{"compound": "Ba3BiBO3", "space_group": "P63/mmc", "method": "PBE", "calculated minimum direct energy gap [eV]": 1.74}
{"compound": "TlAuS2", "space_group": "Cmcm", "method": "r2SCAN+rVV10", "formation energy [eV/atom]": -0.14}
{"compound": "CdCl2-type cobalt(II) chloride", "space_group": "R-3m", "method": "r2SCAN+rVV10", "ρ_calc [g/cm3]": 3.22, "energy above the convex hull of competing phases [meV/atom]": 17, "atomisation energy per atom [eV/atom]": 3.59, "experiment": "density = 3.367 g/cm³ (298 K), cohesive energy = 3.47 eV per atom"}
{"compound": "Cu2SiP2", "space_group": "I-42d", "method": "r²SCAN", "net magnetic moment μ [Bohr magnetons per atom]": 0.00}